When Bi on Si's site in β-Si3N4 (P63/m) (net spin 1 μB at charge 0 and 0 μB at charge -1, in a metastable form at charge 0) is calculated with HSE06 (remark: it has rearranged away from the named sites; one charge is never the lowest (negative U); such energies were too low in their lab check), the vertical emission energy if radiative (electron capture at charge 0) is 3.08 eV, the vertical photoionization energy (electron release from charge -1) is 4.91 eV, the vertical emission energy if radiative (hole capture at charge -1) is 0.86 eV and the vertical photoionization energy (hole release from charge 0) is 2.69 eV.

We ran HSE06 on vanadium substituting for In in bixbyite indium oxide (In site surrounded by 6 O atoms averaging 2.19 Å away, m_tot(q = +1) = 1 μB, m_tot(q = 0) = 2 μB) (remark: the host also self-traps holes; such energies were too low in their lab check) and found that its vertical emission energy if radiative (hole capture at charge 0) is 1.25 eV.

We ran r2SCAN on interstitial F next to interstitial H in monoclinic HfO2 (P21/c) (net spin 1 μB at charge -1 and 0 μB at charge -2, in a metastable form at charge -1) (remark: one charge is never the lowest (negative U); the pair isn't bound at some charges; the host also self-traps holes; such energies were too low in their lab check) and found that its vertical emission energy if radiative (hole capture at charge -2) is 0.62 eV and its vertical photoionization energy (hole release from charge -1) is 4.06 eV.

We ran DD-r2SCAN on Sb on Al's site in α-Al2O3 (R-3c) (net spin 0 μB at charge +2 and 1 μB at charge +1) (remark: one charge is never the lowest (negative U); such values missed their lab check) and found that its vertical emission energy if radiative (electron capture at charge +2) is 2.39 eV, its vertical photoionization energy (electron release from charge +1) is 6.61 eV, its vertical emission energy if radiative (hole capture at charge +1) is 3.54 eV and its vertical photoionization energy (hole release from charge +2) is 7.76 eV.